HfNb5Pd2 (space group Immm), +2% biaxial strain in the (100) plane by OFR2 -> mean atomic volume 17.3 Å³/atom
orthorhombic PbMg2ZnSeTe3 (space group Amm2) by HSE06 -> mean atomic volume 26.9 Å³/atom
monoclinic Ga2Al2B2Sb5P (space group C2) by MACE-MPA-0 (machine-learned potential) -> mean atomic volume 23.9 Å³/atom
W2IrPt (space group P4/mmm) by SOGGA -> mean atomic volume 14.8 Å³/atom